reaction Ru(cymene)(chd)* → Ru(cyclo[C(CH(CH3)2)CHCHC(CH2)CHCH])(chd)* + H* on Ru(0001) precovered with 10.1 H per nm², 1.59 nm² cell, chd: 1,3-cyclohexadiene, cymene: p-cymene by harmonic transition-state theory on RPBE//rev-vdW-DF2 (remark: the search may have missed a lower arrangement of the layer; any barrier to entering the layer is left out; may be too fast, as any rise to the separated fragments isn't counted) → log10(s_r) at 300 °C, with s_r the reactive sticking coefficient without blocking by the layer -20.7
MoO2Cl2* → MoOCl2* + O* on Mo(110) already carrying 5.3 × 10¹⁴ Cl adatoms/cm², cell cross-section 1.12 nm^2 by harmonic transition-state theory on rev-vdW-DF2 (remark: this method missed its lab check on clean surfaces' barriers; the layer rearranges into a higher form than its reference, and a lower one may exist; may be too fast, as any rise to the separated fragments isn't counted) → log10(s_r) at 300 °C, with s_r the reactive sticking coefficient without blocking by the layer 0.0